Simulation summary

Formula & Case & Method & Remark & E_vac − E_VBM [eV] \\
\hline
InSbTe3 & sheet & AM05 & doubtful & 4.7 \\
Sc₂Sb₂S₃Te₃ & sheet & AM05 & - & 5.0 \\
Ge₂SSe & sheet, -2% in-plane biaxial strain & HSE06@PBE & - & 4.1 \\
YInTe2Cl2 & sheet, +4.8% biaxial strain in its plane & revPBE & doubtful & 5.9 \\
BiSbSe₂Te & sheet & DFT (PBEsol) & - & 5.6 \\
Bi₂PbSe₄ & sheet, uniaxially strained in-plane by +3%, normal to a shortest lattice vector & WC & - & 6.0 \\
Zn₂NBr & sheet, -1% in-plane biaxial strain & HSE06@PBE & doubtful & 5.1 \\
CdSeMoO₆ & sheet, -3% in-plane biaxial strain & DFT (PBEsol) & - & 8.5 \\